Calculated properties

* A15 Mo3Ir, biaxial ε∥ = -1.5%, (110) plane: PET-OMat-S (machine-learned potential) strain-induced change in total energy 7.466 meV per atom, ⟨σ∥⟩ (tension positive) -5.267 GPa
* Al1 Ga5 N6 [Cm, no. 8], under biaxial strain of +3% in the (001) plane, other dimensions fixed: PET-OMAD-S+D3(BJ) (machine-learned potential) strain-induced change in total energy 26.03 meV per atom, ⟨σ∥⟩ (tension positive) 11.77 GPa
* 1T-HfSe2 [P-3m1], -1.5% biaxial strain in the (0001) plane: rev-vdW-DF2 strain-induced change in total energy 5.187 meV per atom, ⟨σ∥⟩ (tension positive) -2.251 GPa
* Bi1 Li1 O6 Pb2 [R3, no. 146], biaxial ε∥ = -1.5%, (0001) plane: PET-MAD-S 1.6 (machine-learned potential) strain-induced change in total energy 3.703 meV per atom, ⟨σ∥⟩ (tension positive) -2.801 GPa